First-principles data

At the HSE06 level, a Lu(Hf)-Cu(i) pair in monoclinic HfO2 (P21/c) (charge -1, spin 1/2, about C1 symmetry, nucleus: O with 1 Cu at 1.96 Å, 2 Hf at 2.07 to 2.11 Å and 1 Lu at 2.22 Å, 1.96 Å from the atom with the most spin) (remark: this charge is never the stable one) shows a principal ¹⁷O hyperfine value (smallest in size) of -15.0 MHz, a principal ¹⁷O hyperfine value (middle in size) of -15.3 MHz, a principal ¹⁷O hyperfine value (largest in size) of -51.8 MHz and a core-polarization part of the isotropic ¹⁷O hyperfine coupling of 9.86 MHz.
At the HSE06 level, a Mn(Hf) center in tetragonal HfSiO4 (I41/amd) (charge +1, spin 2, about Cs symmetry, nucleus: O with 1 Si at 1.65 Å, 1 Mn at 1.90 Å and 1 Hf at 2.38 Å, 1.9 Å from the atom with the most spin) (remark: the ground state is unsure) shows a principal ¹⁷O hyperfine value (smallest in size) of -0.01 MHz, a principal ¹⁷O hyperfine value (middle in size) of -2.13 MHz, a principal ¹⁷O hyperfine value (largest in size) of 6.96 MHz and a core-polarization part of the isotropic ¹⁷O hyperfine coupling of -0.31 MHz.
According to HSE06, a Zn(Al)-V(Al) pair in corundum (Al2O3) (charge -2, spin 1, about C1 symmetry, nucleus: O with 2 Al at 1.85 to 1.90 Å and 1 Zn at 2.12 Å, 3.25 Å from the atom with the most spin) has a principal ¹⁷O hyperfine value (smallest in size) of 34.8 MHz, a principal ¹⁷O hyperfine value (middle in size) of 36.0 MHz, a principal ¹⁷O hyperfine value (largest in size) of -144 MHz and a core-polarization part of the isotropic ¹⁷O hyperfine coupling of 50.5 MHz.
At the HSE06 level, a Ga(Zr)-Ta(Zr) pair in monoclinic ZrO2 (P21/c) (charge -1, spin 1/2, about C1 symmetry, nucleus: O with 3 Zr at 2.14 to 2.25 Å and 1 Ta at 2.22 Å, 2.22 Å from the atom with the most spin) shows a principal ¹⁷O hyperfine value (smallest in size) of -1.19 MHz, a principal ¹⁷O hyperfine value (middle in size) of 4.53 MHz, a principal ¹⁷O hyperfine value (largest in size) of 6.34 MHz and a core-polarization part of the isotropic ¹⁷O hyperfine coupling of 0.06 MHz.
According to HSE06, Al on Hf's site next to Ta on Hf's site in HfZrO4 (Pc) (polar orthorhombic phase, Hf and Zr in alternate (001) planes, charge -1, spin 1/2, about C1 symmetry, nucleus: O with 1 Ta at 2.04 Å, 1 Zr at 2.12 Å and 1 Hf at 2.16 Å, 2.04 Å from the atom with the most spin) has a principal ¹⁷O hyperfine value (smallest in size) of -3.21 MHz, a principal ¹⁷O hyperfine value (middle in size) of 7.23 MHz, a principal ¹⁷O hyperfine value (largest in size) of 8.40 MHz and a core-polarization part of the isotropic ¹⁷O hyperfine coupling of 0.92 MHz.
At the HSE06 level, a Sn(Si)-Li(i) pair in α-quartz SiO2 (charge 0, spin 1/2, about C1 symmetry, nucleus: O with 1 Si at 1.60 Å, 1 Li at 1.86 Å and 1 Sn at 2.07 Å, 2.07 Å from the atom with the most spin) shows a principal ¹⁷O hyperfine value (smallest in size) of -9.47 MHz, a principal ¹⁷O hyperfine value (middle in size) of -9.73 MHz, a principal ¹⁷O hyperfine value (largest in size) of -13.6 MHz and a core-polarization part of the isotropic ¹⁷O hyperfine coupling of 0.49 MHz.
According to HSE06, a B(Mg)-N(O) pair in MgO (charge +1, spin 1/2, about Cs symmetry, nucleus: O with 1 B at 1.41 Å and 4 Mg at 2.16 to 2.25 Å, 2.44 Å from the atom with the most spin, mean of 2 alike) (remark: this charge is never the stable one) has a principal ¹⁷O hyperfine value (smallest in size) of 1.07 MHz, a principal ¹⁷O hyperfine value (middle in size) of 1.57 MHz, a principal ¹⁷O hyperfine value (largest in size) of -18.5 MHz and a core-polarization part of the isotropic ¹⁷O hyperfine coupling of 5.10 MHz.